compound	system	functional	mean distance from germanium to the coordinated chlorine atoms [Å]	mean bond length ⟨Ge–OH⟩ [Å]	number of solute–H···OH₂ hydrogen bonds to the outer waters	total number of HBs accepted from the outer solvating waters
[GeCl3(OH)2]⁻ anion in water	trigonal-bipyramidal coordination, total spin 0	B3LYP-D4/C-PCM with 12 explicit outer waters	2.307	1.798	2	5